First-principles data

r²SCAN+rVV10 with HSE06 band edges gives I-42d CuInS2(110) on Fd-3m Ge(110) a barrier height for holes going from CuInS$_{2}$ to Ge of -1.04 eV and a barrier height for electrons going from Ge to CuInS$_{2}$ of -0.522 eV.
r²SCAN+rVV10 with HSE06 band edges predicts that MgBe$_{2}$N$_{2}$ (0001)/Si (111) has a barrier height for holes going from MgBe$_{2}$N$_{2}$ to Si of -1.24 eV and a barrier height for electrons going from Si to MgBe$_{2}$N$_{2}$ of 3.07 eV.